Compound	Symmetry	Functional	Magnetization M [μ_B/atom]
trigonal SrSnTeO6	P312, #149	DFT (r2SCAN)	0.00